[r²SCAN+D3(BJ)] HfTeS2 in P21/m, #11, neutral Te monovacancy, 32-atom cell, from the pure elements: defect formation enthalpy ΔHf = -0.2 eV
[vdW-DF2] HfWO5 in Pmma, neutral W-on-Hf antisite, 28-atom cell, from the pure elements (remark: doubtful: it includes the strain energy of another functional's geometry): defect formation enthalpy ΔHf = 3.8 eV
[DFT-PBE] YScTa2O8 in P2, neutral O vacancy (next to 1 Sc, 1 Ta and 1 Y), 24-atom cell, from the pure elements (remark: doubtful: it includes the strain energy of another functional's geometry): defect formation enthalpy ΔHf = 6.5 eV
[LAK] BaB6 in R-3m, #166, neutral O interstitial, under +3% of biaxial strain in the (111) plane, 28-atom cell, Ba-rich (remark: doubtful: it includes the strain energy of another functional's geometry): defect formation enthalpy ΔHf = -1.8 eV
[MACE-MPA-0 (machine-learned potential)] ordered Hf0.75Zr0.25O2 in Pmm2, #25, neutral Hf monovacancy (site 2 of 2), 24-atom cell, from the pure elements: defect formation enthalpy ΔHf = 16.2 eV
[optB88-vdW] ordered MoTe0.75S1.25 in P1, #1, neutral S monovacancy (site 5 of 5), 24-atom cell, from the pure elements (remark: doubtful: it includes the strain energy of another functional's geometry): defect formation enthalpy ΔHf = 3.4 eV
[MACE-MPA-0+D3(BJ) (machine-learned potential)] ZnSe, neutral Li interstitial, 32-atom cell, Se-rich: defect formation enthalpy ΔHf = -0.6 eV
[PET-OMat-S+D3(BJ) (machine-learned potential)] Y2Sc2AlN5 in R-3m, #166, neutral Sc-on-Y antisite, 30-atom cell, from the pure elements: defect formation enthalpy ΔHf = -0.6 eV
[MACE-MPA-0+D3(BJ) (machine-learned potential)] HfSnS3Se in P3m1, #156, neutral S monovacancy (site 2 of 3), 24-atom cell, from the pure elements: defect formation enthalpy ΔHf = 3.7 eV
[DFT-r2SCAN] Ni8GeSi3 in Pm, neutral Si vacancy (site 3 of 3), 24-atom cell, from the pure elements (remark: doubtful: it includes the strain energy of another functional's geometry): defect formation enthalpy ΔHf = 2.2 eV
[DFT-r2SCAN] HfZrGe2O8 in I-4, neutral Li interstitial, 24-atom cell, from the pure elements: defect formation enthalpy ΔHf = 1.7 eV
[DFT-PBEsol] GeSi13 in R3m, #160, neutral Si monovacancy (site 10 of 13), 42-atom cell, Si-rich (remark: doubtful: it includes the strain energy of another functional's geometry): defect formation enthalpy ΔHf = 3.5 eV
[PET-OMAD-S (machine-learned potential)] W2AuAl5 in P4/mmm, #123, neutral Au monovacancy, 32-atom cell, from the pure elements: defect formation enthalpy ΔHf = 1.2 eV
[PBE+D4] γ-GaSe, neutral Se-on-Ga antisite (site 2 of 2), under -1% of biaxial strain in the (0001) plane, 28-atom cell, Ga-rich (remark: doubtful: it includes the strain energy of another functional's geometry): defect formation enthalpy ΔHf = 3.9 eV
[DFT-PBE] Ge2SiN4 in Pm, #6, neutral N monovacancy (site 8 of 8), 42-atom cell, from the pure elements: defect formation enthalpy ΔHf = 4.2 eV
[SevenNet-l3i5 (machine-learned potential)] ZrTiH2 in Pmmm, neutral H vacancy, 32-atom cell, from the pure elements: defect formation enthalpy ΔHf = 1.1 eV
[DFT-PBE] KMo2AgC2 in P-6m2, #187, neutral Mo monovacancy, 24-atom cell, from the pure elements: defect formation enthalpy ΔHf = 2.2 eV
[DFT-PBEsol] Al4GeO8 in C2/m, #12, neutral Al self-interstitial, 26-atom cell, from the pure elements: defect formation enthalpy ΔHf = 1.3 eV
[MACE-MPA-0 (machine-learned potential)] PtNiTe2 in R3m, #160, neutral Pt monovacancy, under +1.5% of biaxial strain in the (0001) plane, 28-atom cell, from the pure elements (remark: doubtful: it includes the strain energy of another functional's geometry): defect formation enthalpy ΔHf = 1.1 eV
[SevenNet-0 (machine-learned potential)] PtNiSi2 in Pmc21, #26, neutral Si-on-Ni antisite, 32-atom cell, from the pure elements: defect formation enthalpy ΔHf = 1.9 eV
[MACE-MPA-0 (machine-learned potential)] alpha-SnO in P4/nmm, neutral Sn vacancy, 32-atom cell, O-rich (remark: doubtful: it includes the strain energy of another functional's geometry): defect formation enthalpy ΔHf = -1.2 eV
[DFT-PBE] La2NiZnSb4 in P-4m2, neutral Zn-on-Sb antisite (site 2 of 3), 32-atom cell, from the pure elements (remark: doubtful): defect formation enthalpy ΔHf = 0.8 eV
[DFT (LDA)] 2H-SiC, neutral Si monovacancy, 36-atom cell, Si-rich (remark: doubtful: it includes the strain energy of another functional's geometry): defect formation enthalpy ΔHf = 8.1 eV
[DFT-PBEsol] Ga3AlN4 in P-43m, neutral Al vacancy, 32-atom cell, from the pure elements: defect formation enthalpy ΔHf = 9.3 eV
[SCAN] TaMoSe4 in P-6m2, neutral Ta interstitial, 24-atom cell, from the pure elements (remark: doubtful: it includes the strain energy of another functional's geometry): defect formation enthalpy ΔHf = 1.8 eV
[DFT-PBEsol] NaZnAs in P4/nmm, #129, neutral Na-on-As antisite, under +2.25% of biaxial strain in the (001) plane, 24-atom cell, from the pure elements: defect formation enthalpy ΔHf = 2.6 eV
[DFT-PBEsol] Y2Pd2Pb in P4/mbm, #127, neutral Pb monovacancy, 30-atom cell, from the pure elements: defect formation enthalpy ΔHf = 2.4 eV
[PET-OMat-S (machine-learned potential)] ordered AlP0.2As0.8 in I-4, #82, neutral As-on-Al antisite (next to 3 As and 1 P), 30-atom cell, from the pure elements: defect formation enthalpy ΔHf = 2.2 eV
[DFT-r2SCAN] chalcopyrite MgSiN2, neutral Si-on-N antisite, 32-atom cell, from the pure elements: defect formation enthalpy ΔHf = 8.4 eV
[DFT-PBE] Si3Ge2Sn in Imm2, #44, neutral Ge monovacancy (next to 2 Ge and 2 Si), 30-atom cell, from the pure elements: defect formation enthalpy ΔHf = 1.5 eV
[DFT-PBE] enargite-type Cu3PS4, neutral Cu-on-S antisite (site 1 of 3), 32-atom cell, from the pure elements: defect formation enthalpy ΔHf = 2.7 eV
[MACE-MPA-0 (machine-learned potential)] VZn3 in Pm-3m, #221, neutral vanadium monovacancy, 32-atom cell, V-rich: defect formation enthalpy ΔHf = 0.8 eV